Calculated properties

| crystal | space group | method | mean Pd 3d5/2 binding energy with a core hole [eV] | range of the Pd 3d5/2 binding energies over the sites [eV] |
|---|---|---|---|---|
| Nd2PdSi3 | P6/mmm | r2SCAN, with a core hole | 336.92 | 0.00 |